At the rev-vdW-DF2 level, the reaction H2* + Cl* → HCl* + H* on Al-terminated θ-CuAl2(001) (remark: not checked against measurements) shows a reaction energy for separately adsorbed reactants and products of 1.35 eV.
According to rev-vdW-DF2, the reaction Zr(Cp)* → Zr(cyclo[CCHCHCHCH])* + H* on Si-terminated ZrSi2(021) (axes c < a < b) (remark: this method puts whole depositions too far uphill) has a reaction energy for separately adsorbed reactants and products of 0.34 eV.
According to HSE06-D3(BJ)//r²SCAN+rVV10, the reaction O-H* + HfCp2Cl2 → O-Hf(C5H5)2Cl* + HCl (HfCp2Cl2 = dichlorobis(cyclopentadienyl)hafnium) at a full inhibitor layer of acetic acid (bound by AcOH + OH* → C2H3O2* + H2O; 3.4 per nm²), less one molecule per cell, on a-SiO2 (4.1 OH/nm²) (1.45 nm² surface unit cell) (remark: not checked against measurements; one patch of a glass that a learned potential made; the separated products may be too high; the slab has a lower form) has a reaction energy from the separated reactants to the separated products of -0.16 eV.
According to rev-vdW-DF2//r²SCAN+rVV10, the reaction O-H* + HfCp2Cl2 → O-Hf(C5H5)Cl2* + CpH (HfCp2Cl2 = dichlorobis(cyclopentadienyl)hafnium) at a full inhibitor layer of acetic acid (bound by AcOH + OH* → C2H3O2* + H2O; 6.7 per nm²), less one molecule per cell, on a-HfO2 (6.7 OH/nm²) (1.19 nm² surface unit cell) (remark: not checked against measurements; a surface atom is drawn up, over an unknown barrier; one patch of a glass that a learned potential made) has an energy of the adsorbed products relative to the separated reactants of -0.76 eV and a reaction energy from the separated reactants to the separated products of -0.38 eV.
According to r²SCAN+rVV10//rev-vdW-DF2, decomposition of adsorbed CCCH(O)O to adsorbed HCOO and adsorbed C2 on the Mo(321) surface (remark: not checked against measurements) has a reaction energy for separately adsorbed reactants and products of -0.36 eV.
At the RPBE//rev-vdW-DF2 level, the decomposition of adsorbed Al(CH3CH(CH2)CH3)Cl2 to adsorbed AlCl2 and CH3CH(CH2)CH3 on aluminum-terminated RuAl(100) (remark: this method puts whole depositions too far uphill) shows a reaction energy for separately adsorbed reactants and products of 0.54 eV.
At the rev-vdW-DF2//r²SCAN+rVV10 level, the reaction aniline → NHPh* + H* (by N-H scission, opening one of the surface's Si-N bonds) on a-Si3N4 with 4.3 F/nm² and 4.3 NH/nm² (1.16 nm² surface unit cell) (remark: not checked against measurements; its edge-sharing tetrahedra may be unusually reactive; one patch of a glass that a learned potential made; the slab has a lower form) shows an energy of the adsorbed products relative to the separated reactants of -1.10 eV.
At the RPBE//rev-vdW-DF2 level, EtCp* → cyclo[C(CHCH3)CHCHCHCH]* + H* on Ni(111) (remark: not checked against measurements) shows a reaction energy for separately adsorbed reactants and products of 0.04 eV.